Simulation summary

Calculations on P-31c Ti6O(0001) on R-3c InF3(0001) with r²SCAN+rVV10 yield a minimum interfacial distance of 2.08 Å and an interface dipole potential step ΔV of -0.998 eV.
Calculations on TaRu(110)/WSe2(0001) with r²SCAN+rVV10 yield a minimum interfacial distance of 2.67 Å and an interface dipole potential step ΔV of 0.294 eV.
Calculations on Ti2AlN(0001)/4H SiC(10-10) with r²SCAN+rVV10 yield a minimum interfacial distance of 2.09 Å and an interface dipole potential step ΔV of 0.253 eV.
With r²SCAN+rVV10, we obtain for Tm(10-10)/CaS(100) a minimum interfacial distance of 2.73 Å and an interface dipole potential step ΔV of 1.42 eV.